When Hf6RhSb2 (P-62m) is calculated with r2SCAN, the plasma energy is 3.5 eV, the root mean square Fermi speed is 0.45 ×10⁶ m/s, the states of both spins at Fermi level is 0.50 per eV per atom, the electron phonon coupling lambda is 0.38, the transport electron phonon coupling is 0.47 and the phonon energy below which half of the transport coupling lies is 11 meV.

We ran r2SCAN on In5 Sr3 (No. 63) and found that its plasma energy is 2.6 eV, its root mean square Fermi speed is 0.52 ×10⁶ m/s, its states of both spins at Fermi level is 0.29 per eV per atom, its electron phonon coupling lambda is 0.23, its transport electron phonon coupling is 0.24 and its phonon energy below which half of the transport coupling lies is 11 meV.